Simulation summary

When Ag2AlBSe4 (I-4, #82) is calculated with PBEsol (remark: doubtful), the mh* (harmonic average over directions) is 0.704 m_e.